Computed values

zirconium trialuminide (space group P4/mmm, tetragonal)
functional: LDA
average DOS within approximately ±0.2 eV of the Fermi level: 0.655 states/eV per atom

Mg2AlGa3O8 (space group R-3m), +4.5% shear strain between [11-20] and [1-100]
functional: PBEsol+D3
total energy per atom referenced to zero strain: 5.983 meV/atom
shear stress τ: 4.147 GPa

Si$_3$GeTe$_4$I$_4$ (space group P1, triclinic), -1.5% biaxial strain in the (010) plane
functional: PET-OMat-S+D3(BJ) (machine-learned potential)
remark: without LO-TO splitting
ω$_{max}$(Γ): 468 cm-1

NbNi$_6$Ge (space group P$\bar{6}$m2, hexagonal)
functional: PBEsol
B$_0$: 224 GPa